DFT results

According to HSE06 ΔSCF on r2SCAN+rVV10 geometries, an F atom (bonded to H, and to Hf of the surface; donating an H bond to O) of intact adsorbed HF on hydroxylated monoclinic HfO2(001), with 7.6 bridging OH per nm² (coverage 0.95 per nm²) (remark: its lab check passed, but had no case like this; at best metastable, as a reacted form is lower) has a F 1s BE (vs. E_vac of the adsorbate-free surface, one-point calibration to experiment) of 691.29 eV.